DFT results

The (20-21) surface of MoIr (space group P-6m2) was studied in r2SCAN, where its surface energy equals 3.01 J m-2.
Within r²SCAN+U, orthorhombic CrO$_2$ (space group Cmcm, No. 63) is found to have a largest atom-resolved magnetic moment of 2.39 μB, a saturation magnetization of 0.00 T and a lowest energy among non-FM spin configurations, referenced to FM of -4 meV per magnetic atom. In experiments on CrO2 (P42/mnm), the saturation magnetisation is 0.65 T (293 K).
Within r2SCAN, Pb9Cu4Se9S2 (space group C2/m) is found to have a volumetric mass density of 7.67 g/cc, a decomposition energy ΔE$_d$ (compound minus competing phases) of 49 meV atom⁻¹ and a cohesive energy per atom of 3.41 eV per atom.
tetragonal Bi$_4$Ta$_6$Nb$_{12}$O$_{13}$ (space group P4mm, No. 99) was studied in r2SCAN, where its volumetric mass density equals 9.75 g/cc, its decomposition energy ΔE$_d$ (compound minus competing phases) equals 96 meV atom⁻¹, its cohesive energy per atom equals 6.44 eV per atom and its D(E$_F$) equals 0.36 per eV per atom.
Bi2Ti2O7 (space group Fd-3m) was studied in HSE06, where its HSE06 conduction-band complexity factor equals 3.5, its effective mass m* of electrons along the axis of smallest mass from the HSE06 hybrid functional equals 1.19 m_e, its maximum eigenvalue of the electron effective mass tensor at the HSE06 level equals 1.19 m_e, its minimum vertical separation between the two lowest conduction bands near the CBM (HSE06) equals 0.04 eV, its assured electron Fermi-surface complexity factor N$_v$*K* at the HSE06 level equals 3.5 and its assured DOS mass m$_d$* for electrons from HSE06 equals 2.60 m_e.
Within G0W0 from r²SCAN, rhombohedral HfTiSn$_2$O$_6$ (space group R3, No. 146) (gap: G0W0) is found to have a computed smallest direct gap from G₀W₀, neglecting the electron–hole interaction of 3.59 eV.
Within HSE06, cubic PtSbAs (space group P2$_1$3, No. 198) is found to have a computed minimum direct band gap of 0.78 eV.
Within perturbation theory (r²SCAN), tetragonal Ag$_6$Sn$_9$GeP$_{12}$ (space group I-4, No. 82) (temperature: 900, bands: hse06, carriers: electrons, doping: 19) is found to have a high-frequency dielectric constant used as input to AMSET of 16.0.
monoclinic SnGeSi$_4$ (space group P2/m, No. 10) was studied in r2SCAN, where its computed electronic band gap equals 0.29 eV.
Within r2SCAN, tetragonal Ni$_2$BeGa (space group P4/mmm, No. 123) is found to have a formation energy from the elements of -0.38 eV per atom.
Within r²SCANh, orthorhombic LiGaTiO$_4$ (space group Imma, No. 74) is found to have a magnetization M of 0.00 μB/atom.
calcite-type GaBO$_3$ (space group R-3c, No. 167) (temperature: 300, grain: 20) was studied in PBEsol, where its κ$_{lat}$,c (300 K, BTE, PBEsol) equals 16.48 W m⁻¹ K⁻¹.
rhombohedral Lu$_2$S$_3$ (space group R-3c, No. 167) (temperature: 300) was studied in Boltzmann equation in r²SCAN, where its BTE-calculated mean phonon thermal conductivity κ$_{ph}$ at 300 K using the r²SCAN functional equals 6.59 W m⁻¹ K⁻¹, its minimum over directions of the r2SCAN lattice thermal conductivity (LTC) at 300 K equals 6.00 W m⁻¹ K⁻¹, its ratio of κ$_L$ in the most conductive direction to that in the least conductive at 300 K (Boltzmann transport, r²SCAN) equals 1.28, its average frequency-normalised phonon linewidth at 300 K (Boltzmann transport, r2SCAN) equals 1.70 % and its fraction of the phonon thermal conductivity carried by interband tunneling at 300 K (r2SCAN BTE) equals 2.00 %.
Within r2SCAN, tetragonal Zn$_2$GaTaN$_4$ (112) (space group I-4, No. 82) (remark: may be polar) is found to have a surface energy of 2.07 J m-2.
cubic LiZrNiIn (space group F-43m, No. 216) was studied in r2SCAN, where its G-modulus equals 75 GPa and its Young's modulus (Y) equals 184 GPa.
Within r2SCAN, orthorhombic BaAl$_3$ (110) (space group Cmcm, No. 63) is found to have a surface energy of 0.69 J m-2.